r2SCAN+rVV10 predicts that Sc2HI3 in No. 12 has a net magnetic moment of 0.00 μB/atom.